DFT results

formula  space group  system  functional  result
ZrSi₃C₂Ge₂  P3m1  -  rev-vdW-DF2  mean atomic volume 15.6 Å^3/atom
Ga₅AlN₆  P3m1  under biaxial strain of -3.6% in the (101̄0) plane  DFT-PBE  strain-induced change in total energy 36.10 meV/atom; average in-plane normal stress (+ tensile, − compressive) -14.33 GPa